Computed values

Within the RPA on parting layers (on PBEsol's orbitals, with r2SCAN+rVV10's spacing and relaxation), BiScTe3 (space group R3m, rhombohedral) is found to have a RPA interlayer binding energy of 20.3 meV/Å^2.
Within the RPA on parting layers (on PBEsol's orbitals, with r2SCAN+D4's spacing and relaxation), tungsten sulfide selenide (space group P-3m1, trigonal) is found to have a RPA interlayer binding energy of 21.2 meV/Å^2.
Within the RPA on parting layers (on PBEsol's orbitals, with r2SCAN+rVV10's spacing and relaxation), InS3Si (space group P-31m, trigonal) is found to have a RPA interlayer binding energy of 14.9 meV/Å^2.
Within the RPA on parting layers (on PBEsol's orbitals, with r2SCAN+rVV10's spacing and relaxation), InSiTe3 (space group P-31m) is found to have a RPA interlayer binding energy of 16.2 meV/Å^2.
Within the RPA on parting layers (on PBEsol's orbitals, with r2SCAN+rVV10's spacing and relaxation), O4Sb2Sr (space group C2/m, monoclinic) is found to have a RPA interlayer binding energy of 11.7 meV/Å^2.
titanium trisulphide (space group P2_1/m, monoclinic) was studied in the RPA on parting layers (on PBEsol's orbitals, with r2SCAN+rVV10's spacing and relaxation), where its RPA interlayer binding energy equals 19.6 meV/Å^2.
aluminium monoselenide (space group P6_3/mmc, hexagonal) was studied in the RPA on parting layers (on PBEsol's orbitals, with optB86b-vdW's spacing and relaxation), where its RPA interlayer binding energy equals 12.3 meV/Å^2.
Cl6Li2Te (space group P-31m, trigonal) was studied in the RPA on parting layers (on PBEsol's orbitals, with r2SCAN+rVV10's spacing and relaxation), where its RPA interlayer binding energy equals 9.8 meV/Å^2.
2H-MoS2 (space group P63/mmc) was studied in the RPA on parting layers (on PBEsol's orbitals, with r2SCAN+D4's spacing and relaxation), where its RPA interlayer binding energy equals 21.5 meV/Å^2.
Within the RPA on parting layers (on PBEsol's orbitals, with r2SCAN+D4's spacing and relaxation), hafnium triselenide (space group P2_1/m, monoclinic) is found to have a RPA interlayer binding energy of 17.3 meV/Å^2.
dehydroxylated pyrophyllite (Al2O11Si4) (space group P-1, triclinic) was studied in the RPA on parting layers (on PBEsol's orbitals, with r2SCAN+D4's spacing and relaxation), where its RPA interlayer binding energy equals 8.0 meV/Å^2.
AgBr3Hg (space group Cmc2_1, orthorhombic) was studied in the RPA on parting layers (on PBEsol's orbitals, with r2SCAN+D4's spacing and relaxation), where its RPA interlayer binding energy equals 10.2 meV/Å^2.
Bi2Pb2Se5 (space group P-3m1, trigonal) was studied in the RPA on parting layers (on PBEsol's orbitals, with r2SCAN+rVV10's spacing and relaxation), where its RPA interlayer binding energy equals 17.4 meV/Å^2.
Within the RPA on parting layers (on PBEsol's orbitals, with r2SCAN+rVV10's spacing and relaxation), molybdenum sulfoselenide (space group P-3m1, trigonal) is found to have a RPA interlayer binding energy of 21.3 meV/Å^2.
AlGeTe (space group R-3m) was studied in the RPA on parting layers (on PBEsol's orbitals, with r2SCAN+rVV10's spacing and relaxation), where its RPA interlayer binding energy equals 13.0 meV/Å^2.
Within the RPA on parting layers (on PBEsol's orbitals, with r2SCAN+rVV10's spacing and relaxation), CdHfCl6 (space group P-31c) is found to have a RPA interlayer binding energy of 9.9 meV/Å^2.